1. CuGe2SrZn in I-4m2, no. 119: vdW-DF-C09 bulk modulus K 73 GPa
2. BBrO3Sn2 in P321, no. 150, in the unit cell of Pb2BO3Br: r2SCAN meta-GGA bulk modulus K 27 GPa
3. SrYAuS3 in P21/m: DFT (PBEsol) bulk modulus K 58 GPa
4. Br3CoCs in Pm-3m, no. 221: PET-OMat-S (machine-learned potential) (remark: not the ground state) bulk modulus K 27 GPa
5. Ge2Ir in Fm-3m, no. 225: BLYP bulk modulus K 112 GPa
6. Ge4MgSr4Zn3 in Imm2, no. 44: SevenNet-0 (machine-learned potential) bulk modulus K 36 GPa
7. Ti2CrIr2NiGa2 in P-4m2: r2SCAN meta-GGA (remark: doubtful) bulk modulus K 197 GPa
8. Nb5Mo4 in P-3m1: PET-OMat-S (machine-learned potential) bulk modulus K 206 GPa
9. CaO4Y2 in Fd-3m, no. 227: AM05 bulk modulus K 113 GPa
10. AuGaNb in P-6m2, no. 187, in the unit cell of ZrAuGa: DFT (PBEsol) bulk modulus K 108 GPa
11. AsF4Rb in C2, no. 5: SevenNet-l3i5 (machine-learned potential) bulk modulus K 13 GPa
12. Al4FeRh2 in I4/mmm, no. 139: r2SCAN meta-GGA bulk modulus K 174 GPa
13. NNbSn3 in Pm-3m, no. 221: r2SCAN meta-GGA bulk modulus K 106 GPa
14. LiMgPdSn-type CoCrFeGe: DFT-LDA bulk modulus K 263 GPa
15. Ni3AgCuAl3 in Pmm2: SevenNet-0 (machine-learned potential) bulk modulus K 137 GPa
16. C6H12CuN2O8 in P-1: rVV10 bulk modulus K 19 GPa
17. CsKNa2Te2 in I-4m2: MACE-MPA-0 (machine-learned potential) bulk modulus K 16 GPa
18. Al3Co2W in P4/mmm, no. 123: SevenNet-0 (machine-learned potential) (remark: doubtful: it relaxed to a cell whose proportions differ from the given one's by over 8%) bulk modulus K 208 GPa
19. Co6MoNi3Ti2 in R3m, no. 160: DFT (PBEsol) bulk modulus K 248 GPa
20. AuBiAs in P213: DFT (PBEsol) bulk modulus K 89 GPa
21. ScIn3N4 in Pm-3m: PET-OMAD-S (machine-learned potential) bulk modulus K 183 GPa
22. TiCuSi in P63/mmc: HSE12s bulk modulus K 158 GPa
23. Fe2Co3MnNi2 in Cmmm: DFT (PBEsol) (remark: not the ground state) bulk modulus K 205 GPa
24. Ga7P2AsSb4 in R3m: PET-OMAD-S (machine-learned potential) bulk modulus K 57 GPa